* clean Si(001)-2x1 with its in-plane lattice constant changed by +1.5%, neutral Ga atom on Si's site, A = 2.44 nm² per surface cell: r2SCAN+rVV10 (remark: this method missed its lab check; a bare dimer is flat rather than buckled in some state; may include the trapping of the dopant's carrier; on this stretched face a flat dimer may be lower) ΔE_seg (L9 → L1, surface layer), <0 favourable -1.26 eV, energy of the atom in the second layer relative to the ninth layer -0.69 eV, segregation energy to the 3rd atomic layer from the 9th, between the dimer rows (negative = energetically favored) -0.44 eV, segregation energy from the ninth to the third atomic layer (under a dimer row), negative if favourable -0.64 eV, segregation energy from the ninth to the fourth atomic layer (between the dimer rows), negative if favourable -0.31 eV, segregation energy from layer 9 to layer 4 (beneath a dimer row), negative if favorable -0.22 eV